Ni7Mn (P4/mmm, no. 123) was studied in r2SCAN meta-GGA, where its ΔEf equals -0.1 eV per atom.
Within r2SCAN meta-GGA, Al4CoGd (Cmcm, no. 63) is found to have a ΔEf of -0.5 eV per atom.
CrSr3Se5 (P63/mcm, no. 193) was studied in r2SCAN meta-GGA, where its ΔEf equals -1.7 eV per atom.
Within r2SCAN meta-GGA, SrMo2TeO9 (P21) is found to have a ΔEf of -2.1 eV per atom.
Within r2SCAN meta-GGA, LiSbSe2 (I41/amd, no. 141) is found to have a ΔEf of -0.7 eV per atom.
Within r2SCAN meta-GGA, Mg2Si5N8 (Pmn21, no. 31) is found to have a ΔEf of -1.2 eV per atom.
Within r2SCAN+rVV10, AuAg3S2 (R-3m, no. 166) is found to have a ΔEf of 0.0 eV per atom.
MoWNb3 (C2/m, no. 12) was studied in r2SCAN meta-GGA, where its ΔEf equals -0.1 eV per atom.